| Formula | Space group | System | Functional | Result |
|---|---|---|---|---|
| PtGe2 | Pnnm | - | G0W0 from r2SCAN | lifetime of electrons at 2 eV by G0W0 10.5 fs; inelastic mean free path of electrons at 2 eV by G0W0 8.4 nm; inelastic mean free path of electrons at 5 eV by G0W0 2.6 nm; lifetime of holes at 2 eV by G0W0 5.9 fs; inelastic mean free path of holes at 2 eV by G0W0 2.9 nm |
| Sc4Mg3Al | P4/mmm | - | r2SCAN, with independent particles | film's extinction coefficient k at 193 nm 2.46; film's refractive index n at 193 nm 0.90; thickness for an optical density of 3 at 193 nm 46 nm |
| SiS2 | P2_1/c | - | DD-RSH-CAM | calculated band gap 5.1 eV |
| LiMgPtGe | F-43m | - | DFT-PBEsol | density 8.39 g/cm³; energy above competing phases -15 meV/atom; states at Fermi level 0.30 per eV per atom |
| huntite-type YGa3(BO3)4 | R32 | - | DFT-r2SCAN | volume 10 Å³/atom |
| Sc4CoNi2 | R-3m | - | DFT-r2SCAN | width of the hyperbolic range of photon energy 0.00 eV; chroma C* 2; lightness L* 71; redness a* 2; yellowness b* -1; least plasma energy over polarisations 3.29 eV |
| Ca2ScSbO6 | P21/c | temperature: 300, mass of: Ca, mass: 87.6 | Boltzmann equation in the hybrid HSE06, with Ca's mass set to 87.6 | mean lattice thermal conductivity at 300 K by the Boltzmann equation in HSE06, with one element's mass changed 5.28 W/(m K); lattice thermal conductivity in its best direction at 300 K by the Boltzmann equation in HSE06, with one element's mass changed 5.57 W/(m K); lattice thermal conductivity in its worst direction at 300 K by the Boltzmann equation in HSE06, with one element's mass changed 5.09 W/(m K); ratio of the best direction's lattice thermal conductivity to the worst's at 300 K by the Boltzmann equation in HSE06, with one element's mass changed 1.09; mean lattice thermal conductivity with one isotope of each element at 300 K by the Boltzmann equation in HSE06, with one element's mass changed 5.31 W/(m K); mean width of the phonons, as a share of their frequency, at 300 K by the Boltzmann equation in HSE06, with one element's mass changed 2.30 % |
| Ca3Ir2O9 | R-3c | - | DFT-r2SCAN | largest atomic moment 0.91 μB; magnetisation 0.00 T; lead of parallel spins over the best other order -110 meV per magnetic atom |
| (01-12) La3Rh7Pd2 surface | R-3m | - | DFT-r2SCAN | surface energy 1.7 J/m2 |
| ZrW3N4 | Pm-3m | - | DFT-r2SCAN | width of the hyperbolic range of photon energy 0.00 eV; chroma C* 7; lightness L* 88; redness a* 6; yellowness b* 5; least plasma energy over polarisations 7.41 eV |
| (101) MgHgSn2As4 surface | I-4 | - | r2SCAN+rVV10 | surface energy 0.7 J/m2 |
| Li2SrBr4 | C2/m | - | r2SCAN+rVV10 | volume 30 Å³/atom |
| (130) Zr4AlN2 surface | Cmcm | - | DFT-r2SCAN | surface energy 1.7 J/m2 |
| Fe3Pd4 | C2/m | - | DFT-r2SCAN | volume 14 Å³/atom |
| VAlB4 | Immm | - | DFT-r2SCAN | formation energy -0.4 eV/atom |
| LiSr2AlGe2 | Ibam | - | r2SCAN+rVV10 | density 4.09 g/cm³; energy above competing phases -61 meV/atom; cohesive energy 3.54 eV/atom; states at Fermi level 0.04 per eV per atom |
| TiMoN2 | Pmmn | - | DFT-r2SCAN | depth of absorption at 30.4 nm by TDDFT 11.1 nm; depth of absorption at 58.4 nm by TDDFT 4.8 nm; reflectance at 30.4 nm by TDDFT 1.23 %; reflectance at 58.4 nm by TDDFT 23.3 % |
| LiCu2AsS4 | I-42m | temperature: 300 | Boltzmann equation in PET-MAD, on a structure that the potential relaxed and DFT didn't | share of the lattice thermal conductivity that is tunnelling between modes at 300 K by the Boltzmann equation in a learned potential 2.53 %; share of the heat-carrying phonons' scattering that is by four-phonon collisions at 300 K by the Boltzmann equation in a learned potential 16.0 %; free path beyond which half of the heat is carried at 300 K by the Boltzmann equation in a learned potential 117.0 nm; lattice thermal conductivity along a at 300 K by the Boltzmann equation in a learned potential 5.73 W/(m K); lattice thermal conductivity along b at 300 K by the Boltzmann equation in a learned potential 5.73 W/(m K); lattice thermal conductivity along c at 300 K by the Boltzmann equation in a learned potential 6.54 W/(m K) |
| Ca3La3Au4 | Amm2 | - | DFT-r2SCAN | formation energy -0.7 eV/atom |
| Sr6SnO8 | Fm-3m | - | DFT-r2SCAN | lattice thermal conductivity in its best direction at 300 K by the Boltzmann equation in r2SCAN 5.39 W/(m K) |
| Sc3TiN4 | Cmmm | wavelength: 633, thickness: 10 | PBEsol, from the optical spectrum | plasma energy of the free electrons 4.79 eV |
| CuCdAlS3 | Cm | (010) surface | DFT-r2SCAN | surface energy 0.5 J/m2 |
| CuInTeS | I2_12_12_1 | - | DFT-HSE06 | calculated band gap 0.8 eV |
| Ge2Te3 | P-3m1 | - | the Boltzmann equation for a metal (r2SCAN, scaled by Ziman's formula, with PBEsol's spin-orbit correction) | phonon-limited resistivity at 77 K by Ziman's formula in r2SCAN, with any correction for spin-orbit coupling 11.04 μΩ cm |